WCl₅ adsorbate on the (110) face of chlorinated rutile TiO₂, 2.6 terminal Cl/nm² and 2.6 bridging Cl/nm², molecularly adsorbed at 0.87 per nm²
functional: r2SCAN+rVV10
remark: the gap nearly closes, so it's sensitive to the cell and method
d_min(Cl_ads-Ti_surf): 2.53 Å
d_min(W_ads-Cl_surf): 2.51 Å
largest W-Cl bond length change, adsorbed minus free molecule: 0.198 Å

HCl/Ti₅Si₃(0001) with mixed Si/Ti termination
functional: rev-vdW-DF2
remark: the program warned about an electronic state
d_min(Cl–Ti), adsorbate Cl to surface Ti: 2.64 Å
Cl-H bond length of the adsorbed species: 1.30 Å

SiCl₄ adsorbed on the clean Ti(0001) surface, molecularly adsorbed at 0.84 per nm²
functional: r2SCAN+rVV10
remark: the slab's magnetism is unchecked; the slab's magnetism is probably much exaggerated; at best metastable, as a reacted form is lower in r2SCAN+rVV10
d_min(Cl_ads-Ti_surf): 2.98 Å
largest Si-Cl bond length change, adsorbed minus free molecule: 0.018 Å

SiBr₂Cl₂ adsorbed on the (131) surface of C54-phase TiSi₂ with mixed Si/Ti termination (lattice parameters a < b < c)
functional: rev-vdW-DF2
remark: some starts fell apart, so it may be short-lived
d_min(Cl–Ti), adsorbate Cl to surface Ti: 2.64 Å
Cl-Si bond length of the adsorbed species: 2.12 Å
longest Si-Br bond length in the adsorbate: 2.21 Å

PCl₃ on unpassivated TiN(100), coverage 0.86 per nm², reacted: split into PCl2 (on Ti) and Cl (on Ti), 1 P-Cl bond opened
functional: vdW-DF2
d_min(Cl_ads-Ti_surf): 2.39 Å

dimethylaluminum chloride on clean TiC(100), molecularly adsorbed at 0.82 per nm²
functional: vdW-DF2
d_min(Cl_ads-Ti_surf): 2.67 Å